Calculated properties

When Ru3P2 [P-3m1] is calculated with DFT (r2SCAN), the atomic volume is 14 Å³ per atom.
When Ti2CuGe [P4/mmm] (-1% biaxial strain in the (001) plane) is calculated with optB88-vdW, the lowest zone-center optical phonon frequency (negative if imaginary) is 118.9 cm⁻¹.